Calculated properties

With HSE06 hybrid DFT, we obtain for the (11-20) facet of Cd1 K2 P2 Rb2 (No. 166) (slab thickness = 11.6 Å) a surface energy of 0.24 J/m².